C8H23Cl2N3V in Cc | r²SCAN+rVV10 | mean Bader basin volume (N): 12.4 Å³ | mean Bader basin volume (H): 6.8 Å³ | mean Bader basin volume (V): 9.2 Å³ | mean Bader basin volume (C): 8.9 Å³ | mean Bader basin volume (Cl): 33.3 Å³
F5 O7 V4 in No. 1 | r²SCAN+U | mean Bader basin volume (V): 6.6 Å³ | mean Bader basin volume (O): 14.6 Å³ | mean Bader basin volume (F): 13.6 Å³